Computed values

r²SCAN+rVV10 gives monoclinic TlYThTe4 [P2/m, #10] a heat of formation of -1.28 eV per atom.